Simulation summary

According to PET-MAD-S 1.6 (machine-learned potential), CsYO2 [P63/mmc, no. 194] (P = 10 GPa) has a bulk modulus B of 123 GPa.
According to DFT (PBEsol), PbBi2HfO6 [R3] (remark: doubtful: the cell is unstable against strain in DFT) has a bulk modulus B of 88 GPa.
At the DFT (PBEsol) level, AuZn5Ga4 [R-3m, no. 166] shows a bulk modulus B of 80 GPa.
According to HSE06 hybrid DFT, VPO5 [P4/nmm, no. 129] (initially P4/nmm) (remark: doubtful: it relaxed to a cell whose proportions differ from the given one's by over 8%) has a bulk modulus B of 47 GPa.
According to Stillinger-Weber (force field), CdHgSSe [I-4m2, no. 119] has a bulk modulus B of 58 GPa.
According to SevenNet-0 (machine-learned potential), Mn5Co [Amm2, no. 38] has a bulk modulus B of 225 GPa.
According to DFT (PBEsol), MgPtNiIn [F-43m, no. 216] has a bulk modulus B of 144 GPa.
According to DFT (PBEsol), Na2Cd2PSb [R3m, no. 160] has a bulk modulus B of 42 GPa.
According to r2SCAN meta-GGA, Rh2Cu7 [P-31m, no. 162] has a bulk modulus B of 187 GPa.
According to r2SCAN meta-GGA, ZrTiNi2Si2 [P-4m2] (on the lattice of ZrTiPt2Si2) has a bulk modulus B of 73 GPa.
According to r2SCAN meta-GGA, CrFe2Al [F-43m, no. 216] has a bulk modulus B of 117 GPa.
According to PET-OMAD-S (machine-learned potential), Ca4Cu8SnGeAs6 [I-42m, no. 121] has a bulk modulus B of 82 GPa.
At the r2SCAN meta-GGA level, NiMgAs [F-43m, no. 216] (keeping the NiZnAs lattice) shows a bulk modulus B of 136 GPa.
At the r2SCAN meta-GGA level, Y2Cd3Si2 [C2/m, no. 12] (keeping the Y2Al3Si2 lattice) shows a bulk modulus B of 126 GPa.
At the DFT (PBEsol) level, CrIr2Ni9 [P4/mmm] shows a bulk modulus B of 253 GPa.
At the MACE-MPA-0 (machine-learned potential) level, Sc4FeZn [P4/mmm, no. 123] shows a bulk modulus B of 56 GPa.
According to r2SCAN meta-GGA, BaIrCu2 [R-3m] has a bulk modulus B of 80 GPa.
According to PET-OMat-S (machine-learned potential), La4Zn4Mg3In [Pm, no. 6] has a bulk modulus B of 44 GPa.
At the DFT (PBEsol) level, Rb2TlAuH6 [Fm-3m] shows a bulk modulus B of 27 GPa.
At the MACE-MPA-0 (machine-learned potential) level, HfTi2PdNi3P4 [Pm, no. 6] shows a bulk modulus B of 139 GPa.
According to PET-OMat-S (machine-learned potential), BaCuSn2 [Cmcm, no. 63] has a bulk modulus B of 44 GPa.
According to SevenNet-l3i5 (machine-learned potential), CdMg7S6Se2 [P3m1, no. 156] has a bulk modulus B of 52 GPa.
At the HSE06 hybrid DFT level, V5Pt [C2/m, no. 12] shows a bulk modulus B of 237 GPa.
At the PET-OMAD-S (machine-learned potential) level, BaMg6Li2Au2 [Amm2, no. 38] shows a bulk modulus B of 34 GPa.
According to SevenNet-0 (machine-learned potential), PbCoF4 [C2/m, no. 12] has a bulk modulus B of 36 GPa.
According to r2SCAN meta-GGA, Nb3ZnIn2 [P4/mmm, no. 123] has a bulk modulus B of 145 GPa.
According to PET-OMat-S (machine-learned potential), Mo2Ni [I4/mcm, no. 140] has a bulk modulus B of 228 GPa.
According to EAM (force field), Ti2Pd7 [C2/m, no. 12] has a bulk modulus B of 159 GPa.
According to EAM (force field), Zr2FeCo [P4/mmm] has a bulk modulus B of 139 GPa.
According to MACE-MPA-0 (machine-learned potential), Fe5Ge7 [I4mm, no. 107] has a bulk modulus B of 95 GPa.
At the DFT (PBEsol) level, Sc2OsCu [P4/mmm, no. 123] shows a bulk modulus B of 126 GPa.
At the PET-OMat-S+D3(BJ) (machine-learned potential) level, Cd4Mg3S6Se [R3m, no. 160] shows a bulk modulus B of 57 GPa.